DFT results

formula	symmetry	method	remark	net magnetization [μB/atom]
trivanadium silicide	No. 194	PBE	-	0.2
CdI2-type cobalt dibromide	-	r²SCAN+rVV10	-	0.0
LaPd2In	P63/mmc	PBE	-	0.0
Y2CdTe4 (yttrium cadmium telluride)	No. 62	r²SCAN+rVV10	-	0.0
silver(I) iodide	No. 131	r²SCAN	-	0.0
FeGa3O6 (iron gallium oxide)	No. 8	r²SCAN+U	-	0.0
Cs2Mg3SnSb4 (cesium magnesium tin antimonide)	No. 132	PBE	-	0.0
Na3Ni2SbO6	No. 70	r²SCAN	-	0.0
K3Li(NO3)4	No. 146	r²SCANh	-	0.0
Na(HF)2F·H2O	No. 2	r²SCAN+rVV10	-	0.0
Tl3TaS4 (thallium tantalum sulfide)	No. 217	HSE06	-	0.0
Os2TlP2 (osmium thallium phosphide)	No. 139	r²SCAN+rVV10	-	0.0
Na2CuAs (sodium copper arsenide)	No. 63	HSEsol	-	0.0
CoNiPd2Sn4 intermetallic	No. 10	r²SCAN	-	0.0
YCoO3	Pnma	r²SCAN	-	0.0
Li2SrCaH6 (lithium strontium calcium hydride)	No. 123	r²SCAN+rVV10	-	0.0
LaIr2B3	P6/mmm	r²SCAN	-	0.0
Ca2AsBr	No. 166	HSEsol	-	0.0
PbIr2Se4	C2/m	r²SCAN+rVV10	-	0.0
Co2Be intermetallic	No. 140	r²SCAN	-	1.1
ordered Cs0.5Li1.5Te	No. 129	r²SCAN	-	0.0
CsSbP2S6	P21	PBE	-	0.0
CaMnRuSi2 (calcium manganese ruthenium silicide)	No. 129	r²SCAN	-	0.0
trifluoroborane	No. 63	optB86b-vdW	-	0.0
EuGa2O(BO3)2	No. 5	r²SCAN	the magnetic order is undecided	0.6
Co2In2Cr7S16 (cobalt indium chromium sulfide)	No. 160	HSE06	-	0.9
Fe2W3O12	Pbcn	r²SCAN+U	-	0.0
LaUIr2Si6 (lanthanum uranium iridium silicide)	No. 99	PBE	-	0.2
MnFe2Co2 intermetallic	No. 166	r²SCAN	-	2.5
CrPt intermetallic	No. 194	r²SCAN	-	0.0
Ca3BiO3Br3	No. 160	HSEsol	-	0.0
RhBiAs	P21/c	r²SCAN	-	0.0